## bare Pt(111) surface, surface Pt atom (bonded to H and 9 Pt, and to As of the adsorbate; 0.1 Å above the adsorbate-free surface's top heavy atom) beside reacted AsH3 (split into As (on Pt) and 3 × H (on Pt)), at a coverage of 0.94/nm²
r2SCAN+rVV10 results
remark: other products may be lower
platinum–hydrogen bond length: 1.90 Å
min. Pt-Pt bond distance: 2.80 Å
longest Pt-Pt bond distance: 2.87 Å
r(Pt_surf–As_ads): 2.40 Å